Calculated properties

With PBEsol on HSE06 geometries, we obtain for an N vacancy (charge -1; 1.6 Å into the amorphous Si4O5N2 from the interface; nearest its centre are Si at 1.0 Å, Si at 1.5 Å and Si at 2.1 Å) in a stack of Si₄O₅N₂ on (001) silicon (remark: atoms' shifts narrowly missed their lab check; one small model of the interface) an initial-state O 1s binding-energy shift caused by the defect (one atom 3.3 Å from the defect's centre) of -0.61 eV, an initial-state Si 2p binding-energy shift caused by the defect (one atom 3.6 Å from the defect's centre) of -0.84 eV and an initial-state N 1s binding-energy shift caused by the defect (one atom 3.7 Å from the defect's centre) of -3.26 eV.